Computed values

Crystal & Space group & Case & Functional & Remark & Result \\
\hline
α-alumina & - & (La_Al + Y_Al) complex, charge +1, spin 1/2, about C1 symmetry, nucleus: O with 2 Al at 1.88 to 1.95 Å, 1 O at 2.12 Å, 1 La at 2.20 Å and 1 Y at 2.26 Å, 2.12 Å from the atom with the most spin & r²SCAN on HSE06 geometries & - & quadrupole coupling eQVzz/h of ¹⁷O -5.84 MHz; net spin on the atom (in its Voronoi cell) 0.382 electrons \\
monoclinic HfO2 & P21/c & Sc on Hf's site next to Y on Hf's site, charge -1, spin 1/2, about C1 symmetry, nucleus: O with 3 Hf at 2.04 to 2.18 Å, 2.7 Å from the atom with the most spin & HSE06 hybrid DFT & this charge is never the stable one; the sign means little, as η is near 1 & quadrupole coupling eQVzz/h of ¹⁷O -1.50 MHz; field-gradient asymmetry η 0.95 \\
beta-Ga2O3 & C2/m & Ag on Ga's site, charge 0, spin 1, on the Ga site with 6 O at a mean 2.00 Å, about Cs symmetry, nucleus: O with 3 Ga at 1.87 to 2.08 Å and 1 Ag at 2.12 Å, 2.12 Å from the atom with the most spin & r²SCAN on HSE06 geometries & - & quadrupole coupling eQVzz/h of ¹⁷O 1.91 MHz; net spin on the atom (in its Voronoi cell) 0.188 electrons \\
m-zirconia & - & Ga_Zr, charge +1, spin 1, about C1 symmetry, nucleus: O with 1 Ga at 1.89 Å and 2 Zr at 2.14 to 2.15 Å, 2.62 Å from the atom with the most spin & r²SCAN on HSE06 geometries & a lower, rearranged state exists & quadrupole coupling eQVzz/h of ¹⁷O -3.03 MHz; net spin on the atom (in its Voronoi cell) 0.107 electrons \\